Simulation summary

amorphous In-Ga mixed oxide with a molar In-to-Ga ratio of 3:1, O atom (bonded to 4 In; 3.51 Å from the defect) at interstitial H (charge -1; as a hydroxyl; nearest metals In at 2.6 Å, In at 2.7 Å, In at 2.8 Å, In at 2.9 Å and In at 3.1 Å)
functional: LAK on r2SCAN geometries
remark: such values missed their lab check; a learned potential made the glass; it may ionize in a larger cell; metals trap two of the electrons, and in HSE06 such forms are almost never as stable as charge +1; the sign means little, as η is near 1
¹⁷O quadrupole coupling constant (C_Q): -1.92 MHz

amorphous SiO2 with 4.1 OH per nm², reaction O-H* + CoCp2 → O-Co(C5H5)* + CpH (CoCp2 = bis(cyclopentadienyl)cobalt) at a full inhibitor layer of bis(dimethylamino)dimethylsilane (bound by SiMe2(NMe2)2 + H* → SiC4H12N* + C2H7N; 2.1 per nm²), less one molecule per cell,, 1.45 nm² cell, gas at 10 Pa
functional: transition-state theory on HSE06-D3(BJ)//r2SCAN+rVV10
remark: not checked against measurements; one patch of a glass that a learned potential made; the reference layer relaxed to a lower form; the slab has a lower form; with estimated vibrations
Arrhenius activation energy of the gaseous product's desorption step, 250 °C: 0.66 eV
base-10 logarithm of the product desorption rate constant in s⁻¹ at 250 °C: 12.3

4H-silicon carbide, complex formed by B replacing C and interstitial F (B_C–Fᵢ), 4H polytype, charge +1, spin 1/2, on the quasi-cubic site of C, about Cs symmetry, nucleus: Si with 1 F at 1.68 Å and 3 C at 1.82 to 1.84 Å, 2.96 Å from the atom with the most spin
functional: HSE06
Voronoi atomic spin population ρ: 0.004 electrons
site-projected net spin of s character (PAW sphere): 0.001 electrons
p-orbital spin population in the atom's PAW sphere: 0.003 electrons
d-projected spin magnetization within the atom's PAW sphere: 0.001 electrons

β-Ga₂O₃ (space group C2/m) doped with 3.2×10²¹ cm⁻³ W (8.33% substitution on the Ga sublattice), periodic array of neutral dopants, site beside 6 O, at the undoped r2SCAN lattice, site symmetry m, no spin-orbit coupling
functional: LAK on r2SCAN geometries
remark: not checked against measurements
dopant-induced VB edge shift (host-core reference): -0.086 eV
spectral weight retained by the valence band edge: 96 %
W character of the VBM: 0.2 %
valence band edge spin splitting (minority minus majority): 0.042 eV